DFT results

isolated V adatom on the clean (010) surface of NiSi (space group Pnma, shortest axis b)
functional: transition-state theory on r²SCAN+rVV10
remark: this method missed its lab check on barriers; the adatom is metastable, as it's lower once it enters or rearranges the surface; probably depends on the cell's size; functionals disagree on its spin; the thin slab distorts; the surface is metastable, as it has a lower form
rate per path of hopping in the second easiest direction (25 °C): 1.6e-19 s⁻¹
rate per path of hopping in the second easiest direction (100 °C): 3.7e-13 s⁻¹
rate per path of hopping in the second easiest direction (250 °C): 7.1e-06 s⁻¹
rate per path of hopping in the second easiest direction (400 °C): 0.076 s⁻¹

one adsorbed Al atom on an Mo(211) substrate
functional: transition-state theory on PBEsol with r²SCAN+rVV10's prefactor
remark: the same calculation in r2SCAN+rVV10 missed its lab check on barriers
rate per path of hopping in the second easiest direction (25 °C): 1.1e-18 s⁻¹
rate per path of hopping in the second easiest direction (100 °C): 1.7e-12 s⁻¹
rate per path of hopping in the second easiest direction (250 °C): 2.1e-05 s⁻¹
rate per path of hopping in the second easiest direction (400 °C): 0.18 s⁻¹

single Ge adatom on the clean (0001) surface of α-quartz SiO2, reconstructed into siloxane bridges
functional: transition-state theory on rev-vdW-DF2 with r²SCAN+rVV10's prefactor
remark: the same calculation in r2SCAN+rVV10 missed its lab check on barriers; the prefactor is assumed, and may be tenfold off; only a scale, as the barrier is under 3 kT
rate per path of hopping in the second easiest direction (400 °C): 1.6e+11 s⁻¹

one adsorbed Na atom on an Cu(110) substrate
functional: transition-state theory on PBEsol with r²SCAN+rVV10's prefactor
remark: the same calculation in r2SCAN+rVV10 missed its lab check on barriers
rate per path of hopping in the second easiest direction (25 °C): 380000 s⁻¹
rate per path of hopping in the second easiest direction (100 °C): 9e+06 s⁻¹
rate per path of hopping in the second easiest direction (250 °C): 3.3e+08 s⁻¹
rate per path of hopping in the second easiest direction (400 °C): 2.5e+09 s⁻¹

isolated palladium atom adsorbed on pristine monoclinic ZrO2(-111)
functional: transition-state theory on rev-vdW-DF2 with r²SCAN+rVV10's prefactor
remark: the same calculation in r2SCAN+rVV10 missed its lab check on barriers
rate per path of hopping in the second easiest direction (25 °C): 1600 s⁻¹
rate per path of hopping in the second easiest direction (100 °C): 130000 s⁻¹
rate per path of hopping in the second easiest direction (250 °C): 1.8e+07 s⁻¹
rate per path of hopping in the second easiest direction (400 °C): 2.8e+08 s⁻¹

a single C adatom on Al(110)
functional: transition-state theory on r²SCAN+rVV10
remark: this method missed its lab check on barriers; the prefactor is assumed, and may be tenfold off
rate per path of hopping in the second easiest direction (25 °C): 8.8 s⁻¹
rate per path of hopping in the second easiest direction (100 °C): 2600 s⁻¹
rate per path of hopping in the second easiest direction (250 °C): 1.9e+06 s⁻¹
rate per path of hopping in the second easiest direction (400 °C): 7.9e+07 s⁻¹

single Mn adatom on clean GaN(10-10)
functional: transition-state theory on r²SCAN+rVV10
remark: this method missed its lab check on barriers; the adatom is metastable, as it's lower once it enters or rearranges the surface; the prefactor is assumed, and may be tenfold off
rate per path of hopping in the second easiest direction (25 °C): 6.2e-13 s⁻¹

Mg₁ on bare wurtzite ZnO(10-10)
functional: transition-state theory on rev-vdW-DF2 with r²SCAN+rVV10's prefactor
remark: the same calculation in r2SCAN+rVV10 missed its lab check on barriers; the adatom is metastable, as it's lower once it enters or rearranges the surface
rate per path of hopping in the second easiest direction (25 °C): 2.4e-09 s⁻¹
rate per path of hopping in the second easiest direction (100 °C): 7.3e-05 s⁻¹
rate per path of hopping in the second easiest direction (250 °C): 9.8 s⁻¹
rate per path of hopping in the second easiest direction (400 °C): 6900 s⁻¹

single F adatom on clean GaAs(110)
functional: transition-state theory on HSE06//r²SCAN+rVV10 with r²SCAN+rVV10's prefactor
remark: the same calculation in r2SCAN+rVV10 missed its lab check on barriers
rate per path of hopping in the second easiest direction (25 °C): 2.8e-14 s⁻¹
rate per path of hopping in the second easiest direction (100 °C): 5.8e-09 s⁻¹
rate per path of hopping in the second easiest direction (250 °C): 0.0068 s⁻¹
rate per path of hopping in the second easiest direction (400 °C): 16 s⁻¹